[MS-PBEl] hexagonal Mg3Y3PtPd2(10-10) surface (space group #189), 12.6 Å film: work function = 3.00 eV
[DFT-PBEsol] orthorhombic Ru2IrCo3 (space group #38), Ag at the Ru position (Ag(Ru)) (site 1 of 2), 1 in 12: substitution energy = 1.57 eV